DFT results

HISS run on missing O atom with H added near the SiO2/4H-SiC(11-20) interface, in the amorphous SiO2, 0.6 Å away from interface 1 (remark: one site in one model; the passivant doesn't stay bonded at the defect; involves a charge that breaks a bond of the interface's own; not checked against measurements) finished: E_bind of H (isolated-atom reference, positive = stable against loss of the atom), same charge 0 with and without the atom = 1.98 eV, energy released on binding a free H atom with the Fermi level at the bottom of the 4H-SiC conduction band = 3.55 eV
HSE06 run on O vacancy with added H near the interface of orthorhombic Hf0.5Zr0.5O2(100) on amorphous SiO2, in the amorphous SiO2, 5.7 Å away from interface 1 (remark: one site in one model; includes a wider rearrangement of the stack; the passivant doesn't stay bonded at the defect; not checked against measurements) finished: binding energy (positive if bound) relative to a free H atom (Fermi level at the VBM of orthorhombic Hf0.5Zr0.5O2) = 4.12 eV
r2SCAN run on Ga dangling bond with three N back-bonds plus an added H atom near the interface between Si3N4 and the polar faces of GaN, depth 0.6 Å in the GaN, Ga-polar (0001) face against Si3N4, interface 1 (remark: one site in one model; a lower structure may be missing; not checked against measurements) finished: H removal energy referenced to the free atom at E_F = (E_c + E_v)/2 of GaN (positive if bound) = 2.75 eV
HSE06 run on defect complex of C_O and H near the interface of amorphous HfO2 on amorphous InGaZnO4, in the amorphous InGaZnO4, 0.9 Å away from interface 1 (remark: one site in one model; includes a wider rearrangement of the stack; its depth differs with its charge; the passivant doesn't stay bonded at the defect; not checked against measurements) finished: detachment energy of hydrogen as a free atom when the Fermi level lies at the valence band edge of amorphous InGaZnO4 = 5.16 eV, binding energy E_b referenced to an isolated H atom, positive for a bound state, for the Fermi level at the middle of the amorphous InGaZnO4 band gap = 3.85 eV
HISS run on N on O's site with added H near the interface of amorphous SiO2 on amorphous InGaZnO4, 3.0 Å into the amorphous InGaZnO4 from interface 1 (remark: one site in one model; includes a wider rearrangement of the stack; its depth differs with its charge; the passivant doesn't stay bonded at the defect; not checked against measurements) finished: E_bind of H (isolated-atom reference, positive = stable against loss of the atom), same charge +1 with and without the atom = 3.27 eV